Be2Zn3Se5 [R3m]
functional: GGA-PBEsol
remark: without LO-TO splitting
highest Γ-point phonon frequency: 543 1/cm

Au$_2$Cu$_3$In [P$\bar{6}$2m]
functional: rSCAN
remark: doubtful: it includes the strain energy of another functional's geometry
formation enthalpy: 0.0 eV/atom

IrRu$_3$ [P6$_3$/mmc]
functional: r²SCAN+SOC
remark: doubtful
DOS within ~0.2 eV of E$_F$: 0.847 states/eV per atom

MgY3N [Pm-3m]
functional: OFR2
mean atomic volume: 23 Å³ per atom

Li4CaN2 [R-3m]
functional: RPA@r²SCAN
formation enthalpy: -0.3 eV/atom

MgSc2Ag [Fm-3m], on the lattice of MgY2Ag
functional: HSE
theoretical E$_g$: 0.0 eV

NaMgAgF$_6$ [P312]
functional: LDA
formation enthalpy: -2.4 eV/atom

GaAl3AsSb3 [P3m1], +2.4% uniaxial strain along [0001]
functional: PET-OMAD-S (machine-learned potential)
lowest zone-centre optic mode frequency (negative when imaginary): 42.27 1/cm

YCo$_2$P$_2$ [I4/mmm]
functional: r²SCAN
density: 6.489 g/cm³
⟨d$_{NN}$⟩: 2.373 Å
length of lattice vector a: 3.836 Å
cell length c: 9.344 Å
average distance from the Co site to its 4 nearest neighbors: 2.224 Å

Y$_2$Ir$_2$Cu [Immm]
functional: MACE-MPA-0 (machine-learned potential)
formation enthalpy: -0.7 eV/atom

TiAg$_3$ [P6$_3$/mmc], -2% biaxial strain in the (0001) plane
functional: optB88-vdW
theoretical E$_g$: 0.0 eV

MgCu2Ga [P4/mmm]
functional: SevenNet-l3i5 (machine-learned potential)
remark: doubtful: it relaxed to a cell whose proportions differ from the given one's by over 8%
bulk modulus B: 91 GPa

half-Heusler ZrPdSn, +1% biaxial strain in the (111) plane
functional: GW (G0W0@PBEsol)
theoretical E$_g$ (direct): 1.480 eV

La$_2$Ta$_3$NbRu$_6$ [I4mm]
functional: r²SCAN
DOS within ~0.4 eV of E$_F$: 0.553 states/eV per atom
frequency of the highest optical mode at Γ in the computed cell: 242.7 1/cm

YPt$_4$Ag [F$\bar{4}$3m]
functional: HSE
DOS within ~0.2 eV of E$_F$: 0.508 states/eV per atom

ScPdIn$_5$ [P4/mmm]
functional: r²SCAN
length of lattice vector a: 4.641 Å
cell length c: 7.254 Å
density: 7.709 g/cm³
⟨d$_{NN}$⟩: 2.878 Å